Computed values

At the the Wannier-Mott model (on r2SCAN's masses and permittivity) level, Al1 As2 In1 [Pna2_1] shows a binding energy of the exciton by the Wannier-Mott model of 0.009 eV and a radius of the exciton by the Wannier-Mott model of 82.5 Å.